Ni$_4$KSb$_2$ (R$\bar{3}$m) by DFT-r2SCAN → volume 19.0 Å³ per atom
LiRbSe(001) surface (P4/nmm) by DFT-r2SCAN → ionization energy 2.63 eV
IrMg$_3$O$_6$ (R3) by DFT-r2SCAN → formation energy -2.07 eV per atom
GaLaOSe$_2$ (Pca2$_1$) by DFT-r2SCAN → magnetic moment 0.00 μB per atom